Relaxed structures from a DFT study of the reaction P-O + HBr → P-Br + H-O of one molecule with one P-O bond in borophosphosilicate glass with three B and two P to 14 Si (modelled as Si28B6P4O75)

They can include metastable forms, forms that only their symmetry keeps from distorting, and reference structures, such as a clean host or a free molecule. Many lattices were held, and may come from another functional. Learned potentials proposed many of the starting structures, and made any amorphous part.

A cell of the film after the reaction (6 B, 1 Br, 1 H, 75 O, 4 P and 28 Si atoms), relaxed in r2SCAN+rVV10:
115
Lattice="11.586 -0.1033 0.2494 -0.1051 11.793 0.2544 0.2481 0.2535 11.7058" pbc="T T T"
O 2.164 8.371 0.378
O 8.35 1.249 0.515
Si 7.254 2.451 0.491
Si 1.887 6.73 0.639
H 2.775 11.663 0.649
O 0.324 6.576 0.966
O 5.851 1.846 1.072
O 9.714 8.041 1.08
O 1.994 11.272 1.06
Si 5.446 10.402 1.231
B 5.946 7.734 1.291
O 7.04 10.697 1.324
O 7.722 3.686 1.398
O 5.173 8.848 1.549
O 0.099 1.04 1.687
O 9.534 5.505 1.83
Si 10.452 6.801 1.817
O 2.766 6.207 1.893
Si 1.463 0.261 2.061
O 6.152 6.86 2.318
O 4.76 11.403 2.314
O 9.989 2.909 2.387
Si 8.927 4.122 2.384
Si 5.532 1.057 2.454
O 2.527 1.377 2.513
Si 10.512 1.474 2.893
O 9.38 0.296 2.96
O 6.88 0.897 3.288
O 4.592 1.912 3.448
O 10.716 7.352 3.353
Si 2.75 6.215 3.522
O 1.011 11.002 3.498
B 3.237 1.825 3.562
O 8.321 4.353 3.856
Si 5.719 7.11 3.878
Si 8.142 0.237 4.001
O 1.457 7.14 3.952
O 4.127 6.849 4.053
O 2.531 4.782 4.208
O 6 8.628 4.308
O 11.002 1.657 4.448
O 11.301 5.156 4.48
P 11.533 6.595 4.457
O 2.651 2.243 4.714
B 1.413 10.643 4.743
O 6.621 6.156 4.8
O 7.718 10.53 4.75
Si 7.59 4.921 5.165
O 2.666 10.977 5.182
O 8.538 1.165 5.271
Si 2.843 3.706 5.372
Si 6.449 9.742 5.367
O 0.524 9.96 5.525
O 5.245 10.808 5.587
Si 10.007 1.655 5.724
O 11.171 7.364 5.748
O 6.721 3.728 5.808
O 4.364 4.012 5.837
B 5.493 3.322 6.202
O 8.696 5.354 6.286
Si 3.803 10.774 6.318
O 9.96 3.066 6.45
Si 0.305 8.626 6.394
O 1.83 3.664 6.638
O 10.546 0.546 6.799
O 6.808 9.03 6.772
O 1.711 8.06 6.907
O 5.426 2.19 6.951
O 3.811 0.166 7.147
O 3.684 9.36 7.081
Si 9.465 4.333 7.294
B 2.861 8.391 7.565
O 0.918 1.341 7.817
O 10.847 8.767 7.823
Si 4.442 1.42 7.953
Si 1.727 2.765 7.983
O 10.809 4.97 7.967
P 11.017 0.766 8.277
Si 7.179 9.37 8.301
O 8.63 10.098 8.297
O 3.196 2.32 8.477
O 8.458 3.91 8.468
O 1.193 5.985 8.704
O 3.241 7.697 8.669
Si 10.098 9.737 8.843
O 5.928 4.472 8.873
O 3.666 5.19 8.928
O 6.069 10.361 8.939
O 0.846 3.611 9.048
O 11.029 11.08 9.03
O 10.196 1.624 9.117
O 5.302 0.95 9.236
O 7.246 8.025 9.18
P 11.638 4.878 9.298
B 4.968 5.353 9.282
Si 2.615 6.374 9.381
Si 7.402 4.314 9.588
Br 2.516 10.772 9.87
O 1.004 8.237 10.027
O 5.298 6.445 10.066
Si 6.003 11.489 10.097
O 7.769 5.731 10.307
O 9.94 9.054 10.292
Si 6.795 7.021 10.356
O 10.892 5.092 10.525
O 7.527 11.789 10.57
O 7.246 3.16 10.687
O 2.593 6.246 11
P 1.49 9.249 10.975
O 5.199 11.004 11.431
O 0.327 9.949 11.727
O 6.757 7.799 11.768
Si 10.309 9.509 11.787
Si 8.274 11.768 12.019
O 9.642 10.936 12.065
